{"formula": "the aqueous cleavage of the Ti-O bond of Ti(OSiH3)2(OH)-OSiH3 (a cluster model of a silicate of Ti) by acid hydrolysis with H3O⁺", "case": "3 further explicit waters, etchant at 1 mol/L, hydrolysis", "xc": "PBE0-D3(BJ)/SMD//B3LYP-D4", "remark": "this method missed its lab check; the metal has fewer neighbors than in many solids, so may react far more easily than its film; the metal may hold too few waters; ωB97M-V's barriers on metals are below measured ones; forms with a further bridge, which can be much lower, were left out", "Gibbs free energy barrier at 25 °C (largest rise from the reactants or any preceding minimum) [kJ mol⁻¹]": 58.1, "log10(k_Eyring/s⁻¹) per bond at 25 °C with 1 mol/L etchant": 2.6}
{"formula": "S at a subsurface interstitial site of Rh(110)", "case": "S in its lowest-energy position at depths up to 2.15 Å, 1.6 atoms nm⁻²", "xc": "rev-vdW-DF2", "remark": "a host atom moved far off its site", "largest atomic displacement in the host lattice [Å]": 1.41, "strain energy in the host matrix [eV]": 2.47}
{"formula": "vanadium aluminum carbide", "sg": "P6_3/mmc", "case": "B in an interstitial position (B(i)), lowest-energy site, B coordinated by 3 Al and 3 V, B from B2H6 with H2 as by-product", "xc": "RPBE on rescaled r2SCAN geometries", "remark": "not checked against measurements", "solution energy E_sol excluding zero-point energy [eV]": 1.92, "solution energy E_sol with r²SCAN ZPE [eV]": 1.58}
{"formula": "heavily doped Ge (Fd-3m) with Be substituting for 1.56% of the host atoms (6.8×10²⁰ cm⁻³)", "case": "neutral dopants on a regular lattice, r2SCAN cell of the dopant-free crystal, SOC off, L valley used for the CBM", "xc": "r²SCAN", "remark": "not checked against measurements", "ratio of doped to pristine band group velocity at the Fermi level, with supercell folding corrected for": 0.99, "Bloch character of the unfolded band at the Fermi energy [%]": 93, "Be contribution to the band at the Fermi level [%]": 2.4, "fraction of the band on the replaced host atom prior to doping, at the Fermi surface [%]": 1.6}
{"formula": "bare InAs(110)", "case": "band of the rock of CH3 bonded to Si (mixed with the antisymmetric Si-C stretch of CH3 bonded to Si; the 3rd highest in wavenumber of 3 such; 2 modes per cell) at the reacting site after the step SiMe3(NMe2) → SiMe3* + NMe2*, 1.6 nm² cell", "xc": "r2SCAN+rVV10", "remark": "the product may have lower forms", "min. harmonic freq. in the band [cm^-1]": 685, "position of the band's highest-lying mode in the harmonic approximation [cm^-1]": 705}
{"formula": "O vacancy near the interface of orthorhombic HfO2(100) on amorphous SiO2", "case": "at a depth of 5.7 Å inside the orthorhombic HfO2, measured from interface 2, with 3 Hf nearest neighbours", "xc": "HISS", "remark": "one site in one model; shallow levels aren't counted; a nearby site is lower; a lower state of another sort isn't counted", "most stable charge state for EF at the valence band maximum of orthorhombic HfO2 [e]": 2, "thermodynamically stable charge state at EF = E_CBM of orthorhombic HfO2 [e]": -2}
{"formula": "4H-SiC", "sg": "P63mc", "case": "As on Si's site next to S on C's site, 4H polytype, charge +1, on the Si site with 4 C at 1.89 to 1.90 Å and the C site with 4 Si at 1.88 to 1.90 Å, atom: As with 3 C at 1.92 Å, 3 Si at 2.51 to 2.52 Å and 1 S at 2.67 Å, part of the defect", "xc": "HSE06 ΔSCF on r2SCAN geometries", "remark": "such values missed their lab check", "As 3d BE shift referenced to the arsenic-on-silicon defect with charge +1 [eV]": -1.59}
{"formula": "aminated (001) surface of monoclinic HfO2 with 3.8 bridging NH2 and 3.8 bridging OH groups per nm²", "case": "F atom (bonded to C; one of 6 alike) of intact adsorbed hexafluoroacetylacetone (enol), θ = 0.95 nm⁻²", "xc": "HSE06 ΔSCF on r2SCAN+rVV10 geometries", "remark": "its lab check passed, but had no case like this; the surface is metastable, as it has a lower form; at best metastable, as a reacted form is lower; a bond of the surface opens", "F 1s core ionization energy (relative to the vacuum level of the surface with no adsorbate, calibrated using one experimental peak) [eV]": 692.65}
{"formula": "the aqueous cleavage of the Si-Si bond of SiF3-SiF3 (a cluster model of silicon) by F⁻", "case": "3 further explicit waters, etchant at 1 mol/L, associative path", "xc": "PBE0-D3(BJ)/SMD//B3LYP-D4", "remark": "this method missed its lab check; no saddle was found, so a constrained structure stands in for it", "first transition-state free energy with respect to infinitely separated reactants (silicon–oxygen bond formation and hydrogen transfer, 25 °C) [kJ mol⁻¹]": 23.5}
{"formula": "reaction Cu(iPr-amd)* → Cu(CH3CH(CH2)NC(CH3)NCH(CH3)CH3)* + H* on Al-terminated θ-CuAl2(001) precovered with 2.7 CH3CH(CH2)CH3 per nm²", "case": "1.83 nm² cell, iPr-amd: N,N'-diisopropylacetamidinate", "xc": "harmonic transition-state theory on rev-vdW-DF2", "remark": "this method missed its lab check on clean surfaces' barriers; the surface itself rearranges; the layer rearranges into a lower form than its reference; counts from the reactant's rearranged layer; the search may have missed a lower arrangement of the layer; may be too fast, as any rise to the separated fragments isn't counted", "log10 of the rate constant of the forward reaction in s⁻¹ at 200 °C": -4.7, "log10 of the rate constant of the forward reaction in s⁻¹ at 300 °C": -1.7, "log10 of the rate constant of the forward reaction in s⁻¹ at 400 °C": 0.4}
{"formula": "Y3Al5O12 garnet", "case": "Co substituting for Al (CoAl), Wyckoff 16a site, 6-fold coordinated by O, mean neighbour distance 1.92 Å", "xc": "HSE", "remark": "a further charge may be stable; this method missed its lab check", "most positive stable charge [e]": 1, "minimum stable charge q_min [e]": -1}
{"formula": "theta-TaN", "sg": "P-6m2", "case": "P on N's site next to a vacancy of N, in the lowest form on its migration path", "xc": "r²SCAN", "remark": "a rival form or path lies close; not checked against measurements", "lowest eigenvalue of the elastic dipole tensor (positive for lattice expansion) [eV]": 23.2, "median of the three elastic dipole tensor eigenvalues (positive when the crystal tends to expand) [eV]": 23.2, "highest principal component of the elastic dipole tensor, P_max (positive for expansion of the host) [eV]": 24.2}
{"formula": "RuAl (CsCl-type) Σ7(321)[-111] STGB with P substituted for Al", "case": "areal solute density 1.0 atoms/nm²", "xc": "PBEsol + Landauer transport", "remark": "the same calculation in r2SCAN missed its lab check on pure metals' clean boundaries; may not be converged", "additional specific resistance due to the solute [fΩ m²]": -0.060, "ASR (area-specific resistance) [fΩ m²]": 1.01, "mean electron reflectivity [%]": 58.0, "Landauer conductance divided by cross-sectional area [×10¹⁵ S/m²]": 0.5736}
{"formula": "quartz-type germania", "case": "Ti substituting for Ge (TiGe), charge +1, spin 1/2, about C1 symmetry, nucleus: Ge with 4 O at 1.71 to 1.85 Å, 1.85 Å from the atom with the most spin", "xc": "r2SCAN on HSE06 geometries", "remark": "a lower, rearranged state exists", "e²qQ/h of ⁷³Ge [MHz]": -52.6, "∫(ρ↑ − ρ↓) dV over the atom's Voronoi cell [electrons]": -0.011}
{"formula": "reaction Ni(CH2CHCH2)(Cp)* → Ni(CH2CHCH2)* + (Cp)* on Ni-terminated δ-Ni2Si(100) (axes b < a < c) precovered with 3.8 Cl per nm²", "case": "simulation cell of 1.05 nm² in the surface plane", "xc": "harmonic transition-state theory on r2SCAN+rVV10//rev-vdW-DF2", "remark": "the same calculation in rev-vdW-DF2 missed its lab check on clean surfaces' barriers; the layer rearranges into a higher form than its reference, and a lower one may exist; close to its periodic image, so may depend on the cell's size; DFT didn't follow the whole path; may be too fast, as any rise to the separated fragments isn't counted", "log10 of the rate constant of the forward reaction in s⁻¹ at 200 °C": 7.6, "log10 of the rate constant of the forward reaction in s⁻¹ at 300 °C": 8.6, "log10 of the rate constant of the forward reaction in s⁻¹ at 400 °C": 9.3, "log10 of the reactive sticking probability at 300 °C, assuming no blocking by the layer": 0.0}
{"formula": "indium aluminum phosphide (InAlP2)", "sg": "P-4m2", "case": "Co substituting for In (CoIn)", "xc": "DD-RSH-CAM", "remark": "this charge state isn't settled", "nearest-neighbour Co–P distance, charge state 0 [Å]": 2.42, "Δr(Co) from the lattice site, q = 0 [Å]": 0.03, "nearest-neighbour Co–P distance, charge state -1 [Å]": 2.43, "Δr(Co) from the lattice site, q = -1 [Å]": 0.01}
{"formula": "Si vacancy with added 2 H near the interface of pseudomorphic Si0.5Ge0.5 on Si(001)", "case": "3.4 angstroms inside the silicon from interface 1", "xc": "HISS", "remark": "one site in one model; not checked against measurements", "total detachment energy of 2 H to free atoms at unchanged charge state 0 [eV]": 6.53, "total detachment energy of 2 H to free atoms at unchanged charge state -2 [eV]": 5.93, "E_bind (positive = bound) referenced to 2 H atoms in vacuum, EF = EV of Si0.5Ge0.5 [eV]": 6.53, "Eb relative to 2 isolated H atoms (Eb > 0 if bound), EF at the conduction band minimum of Si0.5Ge0.5 [eV]": 6.01}
{"formula": "hydroxylated α-Al2O3(0001), with 15.3 bridging OH per nm²", "case": "reaction O-AlMe(OiPr)* + OH → O-Al(OH)(OiPr)* + Me (ligand's substitution by a radical; following O-H* + AlMe2(OiPr) → O-AlMe(OiPr)* + CH4; the grafted Al is bonded to one O and one OH of the surface), 1.37 nm² cell", "xc": "r2SCAN+rVV10", "length of the newly formed Al-O bond in the product [Å]": 1.74}
{"formula": "elementary step SiHCl3* → SiCl3* + H* on the Si-terminated (111) surface of NiSi2 at a preadsorbed Si coverage of 15.6 nm⁻²", "case": "simulation cell of 1.15 nm² in the surface plane", "xc": "harmonic transition-state theory on r2SCAN+rVV10//rev-vdW-DF2", "remark": "the same calculation in rev-vdW-DF2 missed its lab check on clean surfaces' barriers; may be too fast, as any rise to the separated fragments isn't counted", "log10 of the rate constant of the forward reaction in s⁻¹ at 200 °C": 4.6, "log10 of the rate constant of the forward reaction in s⁻¹ at 300 °C": 5.9, "log10 of the rate constant of the forward reaction in s⁻¹ at 400 °C": 6.8, "log10 of the reactive sticking probability at 300 °C": -7.2}
{"formula": "amorphous InGaZnO_x (In/Ga/Zn molar ratio 1/3/2)", "case": "O atom (bonded to 1 In and 2 Ga; 2.96 Å from the defect) at interstitial H (charge -1; as H on metal; nearest metals In at 1.9 Å, Ga at 1.9 Å, Zn at 2.0 Å, Ga at 3.1 Å and Ga at 3.3 Å)", "xc": "HSE06 on r2SCAN geometries", "remark": "such values missed their lab check; a learned potential made the glass; usually not the lowest form at this charge", "¹⁷O quadrupolar coupling constant C_Q [MHz]": -2.46}
{"formula": "antiferrodistortive STO", "case": "Tc substituting for Ti (TcTi), charge -1, spin 1, about C2h symmetry, nucleus: Ti with 6 O at 1.87 to 2.00 Å, 3.88 Å from the atom with the most spin, mean of 2 alike", "xc": "HSE", "remark": "some of the distortion may be the host's own", "∫(ρ↑ − ρ↓) dV over the atom's Voronoi cell [electrons]": -0.043, "atomic s spin population ρs (PAW sphere) [electrons]": -0.001, "atomic p spin population ρp (PAW sphere) [electrons]": -0.001, "d-orbital spin population in the atom's PAW sphere [electrons]": -0.043}
{"formula": "Ru(10-10) with 1.1×10¹⁴ Cl/cm² on its terrace", "case": "etch step *RuO3 + *Cl → RuO3Cl(g) (the Ru is an adatom, and takes Cl from the terrace), lateral cell area of 0.92 nm²", "xc": "r2SCAN+rVV10", "remark": "r2SCAN+rVV10's magnetism here may be an artefact; the saddle may be that of another motion", "ΔZPE of the barrier [eV]": -0.01}
{"formula": "the gas-phase protolysis Ti(CH3)Cl3 + HI → Ti(CH3)Cl2I + HCl", "xc": "PW6B95-D3(BJ)//ωB97X-D3(BJ)", "remark": "the same calculation in ωB97M-V missed its lab check on transition metals' reaction enthalpies", "enthalpy of reaction at 298 K [kJ mol⁻¹]": 11.6}
{"formula": "gas-phase reaction HCl + Si(NH2)(OSiH3)3 → NH3 + SiCl(OSiH3)3", "case": "second reactant: a molecular model of an amino group on oxide; surface modeled: silicon oxynitride", "xc": "ωB97M-V//ωB97X-D3(BJ)", "remark": "not checked against measurements", "Gibbs free energy of the products relative to the reactants at 100 °C and 1 bar [kJ mol⁻¹]": -28.7, "Gibbs free energy of the products relative to the reactants at 200 °C and 1 bar [kJ mol⁻¹]": -27.9, "Gibbs free energy of the products relative to the reactants at 300 °C and 1 bar [kJ mol⁻¹]": -26.9, "Gibbs free energy of the products relative to the reactants at 400 °C and 1 bar [kJ mol⁻¹]": -25.6}
{"formula": "amorphous In-Ga-Zn oxide (In:Ga:Zn = 3:2:1)", "case": "O atom (bonded to 1 In and 3 Ga; to 3 Ga without the defect; 3.57 Å from the defect) at an O vacancy (charge 0; the missing O was bonded to 1 In, 1 Ga and 1 Zn; nearest metals Zn at 2.1 Å, In at 2.3 Å, Ga at 2.5 Å, Ga at 2.6 Å and Zn at 3.2 Å)", "xc": "HSE06 on r2SCAN geometries", "remark": "such values missed their lab check; a learned potential made the glass", "¹⁷O quadrupolar coupling constant C_Q [MHz]": 4.23}
{"formula": "free-standing (100) slab of polar orthorhombic (Pca21) Hf0.5Zr0.5O2 with 6 cation layers", "case": "polar axis: c, ordering: alternate Hf and Zr planes, adsorbate loading per face: 2 H2O per 26 Å²", "xc": "r2SCAN+rVV10", "remark": "not checked against measurements", "mean M–(μ_1-H2O) distance on the P− side [Å]": 2.34, "average Bader charge qB of H2O attached to 1 cation on the negatively polarised face [e]": 0.01}
{"formula": "a-SiOₓ with x = 1.75 and one extra Mo atom", "case": "EF halfway between the valence and conduction band edges", "xc": "PBEsol on r2SCAN geometries", "remark": "not checked against measurements; the glass is a bond-switching model; no lower charge was tried", "most stable charge state [e]": 0.00}
{"formula": "gas-phase dissociative electron attachment e⁻ + CrO2(OH)(OtBu) → CrO2(OtBu) + OH⁻", "xc": "PBE0-D3(BJ)//ωB97X-D3(BJ)", "remark": "not checked against measurements; the double hybrid and the other functionals disagree", "thermodynamic threshold (T = 0 K) [eV]": 1.71}
{"formula": "a-In-Ga-O (cation ratio In:Ga = 1:2)", "case": "O atom (bonded to 1 In and 3 Ga; 3.09 Å from the defect) at an O vacancy (charge +2; the missing O was bonded to 2 In and 1 Ga; nearest metals Ga at 2.0 Å, In at 2.1 Å, In at 2.5 Å, In at 3.0 Å and In at 3.2 Å)", "xc": "LAK on r2SCAN geometries", "remark": "such values missed their lab check; a learned potential made the glass", "¹⁷O quadrupolar coupling constant C_Q [MHz]": -3.21}
{"formula": "gallium(III) nitride", "sg": "P6_3mc", "case": "interstitial Mg atom at an edge-type threading dislocation (a-type), Burgers vector 1/3⟨11-20⟩, line along [0001], glide plane (1-100), core structure: 8 ring, one defect per 10.4 Å of line", "xc": "HSE06 on r2SCAN geometries", "remark": "not checked against measurements", "most stable charge state at the dislocation core with the Fermi level at mid-gap [e]": 1, "core-site defect level (+2/+1) above bulk Ev [eV]": 1.58, "core-site defect level (+1/0) above bulk Ev [eV]": 1.66}
{"formula": "Si0.5Ge0.5(100), with OH on each dimer's Si and H on its Ge, on alternate sides of the row", "case": "Cl atom (bonded to B; one of 3 alike) of intact adsorbed BCl3, coverage 0.82 per nm²", "xc": "HSE06 ΔSCF on r2SCAN+rVV10 geometries", "remark": "its lab check passed, but had no case like this; one random arrangement of the alloy", "Cl 2p3/2 core ionization energy (relative to the vacuum level of the surface with no adsorbate, calibrated using one experimental peak) [eV]": 203.82}
{"formula": "a-In-Zn-O (cation ratio In:Zn = 1:2)", "case": "O atom (bonded to 2 In and 2 Zn; 2.67 Å from the defect) at an O vacancy (charge 0; the missing O was bonded to 4 Zn; nearest metals Zn at 1.6 Å, Zn at 1.7 Å, Zn at 1.8 Å, Zn at 2.4 Å and Zn at 3.4 Å)", "xc": "LAK on r2SCAN geometries", "remark": "such values missed their lab check; a learned potential made the glass", "¹⁷O quadrupolar coupling constant C_Q [MHz]": -1.67}